| Crystal | Case | Functional | Remark | Infrared intensity (per cell, summed over both in-plane directions) [km/mol] |
|---|---|---|---|---|
| amorphous SiO₂ surface carrying 4.1 × 10¹⁴ OH/cm² | band of the antisymmetric C-H stretch of CH3 bonded to N (the highest in wavenumber of 3 such; one mode per cell) at the reacting site before the step O-H* + (O)2Hf(NEtMe)2* → (O)3Hf(NEtMe)* + HNEtMe (earlier: Hf(NEtMe)4 binds at O-H and loses NEtMe as HNEtMe, then the grafted group loses NEtMe as HNEtMe to another O-H), 1.5 nm² cell | GGA-PBEsol | not checked against measurements; one small patch, and a learned potential made the glass; rough, from few k-points | 25 |